Crystal; Space group; Case; Functional; E_form [eV per atom]
MnAlZrO5; Cc; -; r2SCAN+U; -3.07
Rh2InSb; Pmn2_1; -; DFT-r2SCAN; -0.45
Hf5B2; Cmmm; -; DFT-r2SCAN; -0.38
Mo4Fe4GeSi3; Pm; -; DFT-r2SCAN; -0.23
KF3; I4/mcm; -; DFT-HSE06; -1.32
CoSn2O2F3; P21/c; -; r2SCAN+U+rVV10; -2.05
Sc2RuZn; P4/mmm; -; r2SCAN+rVV10; -0.55
SnMo2Se5; P2_1; -; r2SCAN+rVV10; -0.67
Cr5Ge; I4/mmm; -; DFT-r2SCAN; 0.02
CaMo4Au2; P4mm; -; DFT-r2SCAN; -0.10
Fe2MoO6; P6_3/mmc; -; r2SCAN+U; -1.67
K2Ba2Fe3Ru5As4P4; Cmm2; NSP calculation; DFT-r2SCAN; -0.64